Simulation summary

diffusion of the pair of substitutional B and a vacancy on Si sites along the (114)[1-10] symmetric tilt grain boundary in C11b MoSi2 was studied in RPBE (remark: not checked against measurements), where its [1-10] migration barrier equals 1.33 eV, its [22-1] migration barrier equals 2.44 eV, its lowest activation energy for migration along the boundary minus that in the bulk equals 0.78 eV and its migration barrier in the easiest direction minus the bulk's, plus the segregation energy equals -2.39 eV.
Within RPBE, diffusion of the pair of substitutional Ni and a vacancy on Al sites in bulk Al3Sc (remark: the same calculation in r2SCAN missed its lab check) is found to have an activation energy for migration of 1.20 eV.
Within optB86b-vdW on r²SCAN geometries, vacancy-assisted K migration in Hf (No. 194) (substitutional on the Hf site, paired with V_Hf) (remark: not checked against measurements) is found to have a 3D migration barrier of 1.19 eV, a highest saddle-point energy for solute jumps, relative to the most stable solute–vacancy pair of 1.19 eV and a solute–vacancy binding energy (positive = attractive) of 0.59 eV.
Within RPBE on r²SCAN geometries, vacancy-assisted Ge migration in HfC (No. 225) (substitutional on the Hf site, paired with V_Hf) (remark: not checked against measurements; activation energies built on it missed their lab check) is found to have a 3D migration barrier of 5.17 eV and a highest saddle-point energy for solute jumps, relative to the most stable solute–vacancy pair of 2.04 eV.
diffusion of the pair of substitutional Ag and a vacancy on Ru sites in bulk CsCl-type RuAl was studied in PBEsol (remark: not checked against measurements), where its activation energy for migration equals 2.33 eV.
Within RPBE, diffusion of the interstitial H along the coincidence interface of Al3Sc(111) with Si-terminated 3C-SiC(111) (4:13 supercell match, relative rotation 13.9°, with the strain (4.1% and 4.1%) applied to SiC) (remark: the same calculation in r2SCAN missed its lab check; an idealized interface) is found to have a [10-1] migration barrier of 0.71 eV, a [-12-1] migration barrier of 0.71 eV, a lowest activation energy for migration along the boundary minus that in the bulk of 0.57 eV and a migration barrier in the easiest direction minus the bulk's, plus the segregation energy of -0.28 eV.
Within RPBE on r²SCAN geometries, K migration by the vacancy mechanism in Zr (P63/mmc) (on Zr's site, paired with a vacancy of Zr) (remark: not checked against measurements) is found to have a 3D migration barrier of 0.97 eV, a highest saddle-point energy for solute jumps, relative to the most stable solute–vacancy pair of 0.97 eV and a solute–vacancy binding energy (positive = attractive) of 0.62 eV.
Vacancy-assisted Ga migration in VN (No. 187) (substitutional on the N site, paired with V_N) was studied in RPBE on r²SCAN geometries (remark: not checked against measurements; a structure wasn't relaxed in its final electronic state; an upper bound; activation energies built on it missed their lab check), where its Em in the (001) plane equals 3.05 eV, its upper-bound activation energy for migration in three dimensions equals 3.99 eV and its highest saddle-point energy for solute jumps, relative to the most stable solute–vacancy pair equals 1.05 eV.
Ru_i migration in rutile SnO2 (path: the lowest for long-range travel, charge +2) was studied in r2SCAN (remark: a change of spin could lower the barrier; not checked against measurements), where its migration energy barrier equals 1.77 eV.
Within RPBE on r²SCAN geometries, vacancy-assisted vanadium migration in ZrSi2 (No. 63) (on Zr's site, paired with a Zr vacancy, axes c < a < b) (remark: not checked against measurements; an upper bound; activation energies built on it missed their lab check) is found to have a migration barrier Em (∥ [100]) of 4.33 eV, an in-plane (010) migration barrier, upper bound of 4.44 eV, an upper-bound activation energy for migration in three dimensions of 5.43 eV and a highest saddle-point energy for solute jumps, relative to the most stable solute–vacancy pair of 3.64 eV.
Vacancy-assisted Zn migration in W (No. 223) (substitutional on the W site, paired with V_W) was studied in RPBE on r²SCAN geometries (remark: not checked against measurements), where its 3D migration barrier equals 2.85 eV, its highest saddle-point energy for solute jumps, relative to the most stable solute–vacancy pair equals 1.32 eV and its solute–vacancy binding energy (positive = attractive) equals 0.21 eV.
Within r2SCAN, vacancy-assisted Au migration in TiSi (No. 62) (on the Ti site, paired with a V_Ti, axes b < c < a) (remark: not checked against measurements; activation energies built on it missed their lab check) is found to have a migration barrier Em (∥ [010]) of 3.33 eV, an upper-bound activation energy for migration in three dimensions of 3.82 eV and a highest saddle-point energy for solute jumps, relative to the most stable solute–vacancy pair of 0.76 eV.
Within PBEsol, diffusion of the interstitial C along the coincidence interface of C54 TiSi2(001) with Ti-terminated TiN(111) (surface meshes matched 7:19, azimuthal rotation 4.2°, epitaxial strains in TiN of -3.1% and -3.6%, Miller indices for a < b < c) (remark: the same calculation in r2SCAN missed its lab check; an idealized interface; not relaxed in its magnetic state; the interface was relaxed in a higher electronic state) is found to have a [110] migration barrier of 1.74 eV, an Em (in-plane, ⊥ [110]) of 1.74 eV, a lowest activation energy for migration along the boundary minus that in the bulk of 0.80 eV and a migration barrier in the easiest direction minus the bulk's, plus the segregation energy of -1.62 eV.
Au migration by the vacancy mechanism in rock-salt TaC (Fm-3m) (path: the lowest for long-range travel, on Ta's site, paired with a vacancy of Ta) was studied in r2SCAN (remark: not checked against measurements), where its migration energy barrier equals 4.22 eV.
Within RPBE on r²SCAN geometries, vacancy-assisted Hf migration in W2C (No. 162) (substitutional on the W site, paired with V_W) (remark: not checked against measurements; activation energies built on it missed their lab check) is found to have an Em in the (001) plane of 3.04 eV, an upper-bound activation energy for migration in three dimensions of 3.19 eV and a highest saddle-point energy for solute jumps, relative to the most stable solute–vacancy pair of 2.78 eV.
Within r2SCAN, diffusion of the F interstitial or interstitialcy along the (11-22) twin boundary in WC-type TaN (remark: not checked against measurements) is found to have a [1-100] migration barrier of 3.57 eV, a [11-2-3] migration barrier of 0.36 eV, a lowest activation energy for migration along the boundary minus that in the bulk of -3.49 eV and a migration barrier in the easiest direction minus the bulk's, plus the segregation energy of -8.13 eV.
Pd_i migration in rutile GeO2 (path: the lowest for long-range travel along one line, charge +2) was studied in PBEsol (remark: not checked against measurements), where its migration energy barrier equals 0.87 eV, its activation volume for migration (positive when the barrier increases with pressure) equals -0.1 Å³, its rate of change of the diffusion barrier with equibiaxial tensile strain in the (001) plane equals -26 meV/% and its dE_m/dε (uniaxial stress ∥ [100], tensile ε > 0) equals -6 meV/%.
Within r2SCAN, vacancy-assisted Au migration in Nb2N (No. 162) (substitutional on the Nb site, paired with V_Nb) (remark: not checked against measurements; activation energies built on it missed their lab check) is found to have an Em in the (001) plane of 3.50 eV, an upper-bound activation energy for migration in three dimensions of 3.77 eV and a highest saddle-point energy for solute jumps, relative to the most stable solute–vacancy pair of 0.78 eV.
diffusion of the interstitial O along the coincidence interface of C54 TiSi2(001) with two sheets of graphene (matched at 1:4 surface cells, rotated by 0.1°, graphene strained by -2.8% and -3.4%, with a the shortest axis and c the longest) was studied in rev-vdW-DF2 (remark: the same calculation in r2SCAN missed its lab check; an idealized interface), where its [110] migration barrier equals 1.53 eV, its Em (in-plane, ⊥ [110]) equals 1.36 eV, its lowest activation energy for migration along the boundary minus that in the bulk equals 0.99 eV and its migration barrier in the easiest direction minus the bulk's, plus the segregation energy equals -1.57 eV.
Au_i migration in V2N (No. 162) was studied in optB86b-vdW on r²SCAN geometries (remark: not checked against measurements), where its Em in the (001) plane equals 2.22 eV, its 3D migration barrier equals 3.07 eV and its formation energy of the highest transition state for Au migration, referenced to bulk Au equals 8.20 eV.
diffusion of the interstitial H along the coincidence interface of C54 TiSi2(001) with bcc Ta(110) (matched at 6:15 surface cells, rotated by 10.7°, Ta strained by 1.6% and 0.2%, with a the shortest axis and c the longest) was studied in RPBE (remark: the same calculation in r2SCAN missed its lab check; an idealized interface), where its [110] migration barrier equals 0.29 eV, its Em (in-plane, ⊥ [110]) equals 0.29 eV, its lowest activation energy for migration along the boundary minus that in the bulk equals -0.09 eV and its migration barrier in the easiest direction minus the bulk's, plus the segregation energy equals -0.97 eV.
diffusion of the interstitial O along the Σ3 (112)[1-10] symmetric tilt grain boundary in fluorite CoSi2 was studied in RPBE (remark: not checked against measurements), where its [1-10] migration barrier equals 0.68 eV, its [11-1] migration barrier equals 1.88 eV, its lowest activation energy for migration along the boundary minus that in the bulk equals -0.20 eV and its migration barrier in the easiest direction minus the bulk's, plus the segregation energy equals -1.50 eV.
Within RPBE on r²SCAN geometries, vacancy-assisted Nb migration in Re (No. 194) (substitutional on the Re site, paired with V_Re) (remark: not checked against measurements) is found to have an Em in the (001) plane of 1.60 eV, an upper-bound activation energy for migration in three dimensions of 1.77 eV, a highest saddle-point energy for solute jumps, relative to the most stable solute–vacancy pair of 0.27 eV and a solute–vacancy binding energy (positive = attractive) of 0.32 eV.
Be_i migration in cubic ZnS (path: the lowest for long-range travel, charge +2) was studied in r2SCAN (remark: not checked against measurements), where its migration energy barrier equals 1.30 eV, its activation volume for migration (positive when the barrier increases with pressure) equals 1.3 Å³, its strain derivative of the migration barrier for biaxial strain in the (001) plane (tensile positive), minimum over orientations equals -13 meV/%, its maximum ∂Em/∂ε_biax over orientations, (001) plane, tensile strain positive equals 2 meV/%, its minimum strain derivative of the migration barrier over orientations, uniaxial stress along [110] (tensile strain positive) equals -26 meV/% and its maximum strain derivative of the migration barrier over orientations, uniaxial stress along [110] (tensile strain positive) equals 20 meV/%.